Simulation summary

crystal, symmetry, case, theory, density of states within about 0.4 eV of the Fermi level [states/eV per atom]
Mg2Pd5Au5, C2/m, "neutral missing gold atom (next to 2 Au, 4 Mg and 6 Pd), calculated in a cell of 36 atoms", r²SCAN+SOC, 0.375